Simulation summary

* AsI3 in R-3: a calculation of effective masses (r2SCAN on HSE06+D3's structure, without spin-orbit coupling) hole mass in the lightest direction 1.51 mₑ, hole mass in the heaviest direction 1.75 mₑ, holes' distance to the next band at their edge 0.38 eV, electrons' least distance to the next band, among the states near their edge 0.01 eV, holes' least distance to the next band, among the states near their edge 0.07 eV, mean mass of the heavier carrier in r2SCAN 1.59 mₑ
* K2HgO2 in I4/mmm: a calculation of effective masses (r2SCAN on HSE06's structure, without spin-orbit coupling) hole mass in the lightest direction 3.35 mₑ, holes' distance to the next band at their edge 0.00 eV, electrons' least distance to the next band, among the states near their edge 1.82 eV, holes' least distance to the next band, among the states near their edge 0.00 eV